Calculations on Ir2HfSi (Cmcm, orthorhombic) with DFT-r2SCAN yield an adhesion work on the Ni(001) surface (r2SCAN meta-GGA) of 3.78 J m⁻², an interfacial energy with Ni(001) (r2SCAN) of 0.83 J m⁻² and a W_ad/W_coh with Ni(001) (r2SCAN) of 0.74.